When Hf1 Hg2 Se4 (I-4, No. 82) is calculated with DFT-PBEsol, the volume is 28 Å^3/atom.